## CsScCdBr6 (P312)
PET-MAD-S 1.6 (machine-learned potential) results
lowest zone-center optical phonon frequency (negative if imaginary): 32.24 cm⁻¹